Compound; Functional; Si-Cl separation at the saddle point for the dissociating bond [angstrom]; Magnitude of the imaginary frequency at the transition state in the rigid-slab approximation [1/cm]; net QTAIM charge on the adsorbate in the transition state [e]; ZPE(TS) − ZPE(reactant state) [eV]
SiCl3OC(CH3)(CHC(CH3)(O))* → SiCl2OC(CH3)(CHC(CH3)(O))* + Cl* on Si-terminated CoSi2(111); rev-vdW-DF2; 2.26; 122; -1.54; -0.04